Computed values

NiAl in Pm-3m, Sn on Ni's site by RPBE + defect scattering theory (remark: not checked against measurements; may not be converged with the cell's size) → dρ_0/dc (c → 0) 3.22 μΩ cm per at.%
the gas-phase reaction Mg(iPr-fmd)2 → Mg(iPr-fmd) + iPr-fmd, iPr-fmd: N,N'-diisopropylformamidinato by a collision-limit estimate on PBE0-D3(BJ) (remark: not checked against measurements) → upper bound on log10(k∞/s⁻¹) at 200 °C -26.0, upper bound on log10(k∞/s⁻¹) at 300 °C -17.7, upper bound on log10(k∞/s⁻¹) at 400 °C -11.9
reaction Al(Cp)* → Al* + (Cp)* on Al-terminated γ-TiAl(110) by harmonic transition-state theory on RPBE//rev-vdW-DF2 (remark: may include the slab's own magnetism) → log10(k1/s⁻¹), forward step, T = 200 °C 0.8, log10(k1/s⁻¹), forward step, T = 300 °C 2.9, log10(k1/s⁻¹), forward step, T = 400 °C 4.4, log10 of the reverse rate constant in s⁻¹ at 300 °C, per site at unit coverages 11.3, log10 of the fraction of gas-phase collisions with the surface that lead to reaction at 300 °C -1.6
surface obtained by adding 10.2 Cl atoms per nm² to pristine Si(100) with tilted dimers in p(2×2) order, one impact of a neutral 25 eV Ar atom, incident along the normal, on a line that passes 1.95 Å from Cl 1.1 Å below the top and 1.75 Å from Si 4.3 Å below the top, slab at 0 K by PBEsol on r2SCAN geometries (remark: not checked against measurements; a longer run might end differently; one trajectory, not a mean) → net energy change of the relaxed slab plus any departed species at rest, relative to the pristine slab and the free projectile 0.64 eV
vapor-phase Rh(SiH3)(CO)4 splitting into neutral Rh(CO)4 and SiH3 fragments by B2GP-PLYP-D3(BJ)//ωB97X-D3(BJ) (remark: not checked against measurements) → D_0 2.94 eV
AlCl3 adsorbed on α-cristobalite SiO2(101) with 4.9 OCH3 per nm², coverage 0.61 per nm², intact by rev-vdW-DF2//r2SCAN+rVV10 (remark: not checked against measurements; at best metastable, as a reacted form is lower in r2SCAN+rVV10) → adsorption energy E_ads, with ½ E(Al2Cl6) as the adsorbate reference -0.75 eV
gaseous Si(CF3)F2⁻, singlet, anion of: difluoro(trifluoromethyl)silicon by ωB97X-D3(BJ) → charge on the Si atom from Hirshfeld population analysis (HPA) -0.04 e, Hirshfeld charge on the CF₃ group -0.38 e, q_Hirshfeld of each terminal F on the central Si -0.29 e
Si vacancy with added H near the interface of SiO2 on Si(001) (model 3), 3.4 Å deep in Si, measured from interface 1 by DFT (r2SCAN) (remark: one site in one model; shallow levels aren't counted; includes a wider rearrangement of the stack) → q(EF = E_VBM), Si 1 e, charge state of lowest formation energy at the Si conduction band minimum -1 e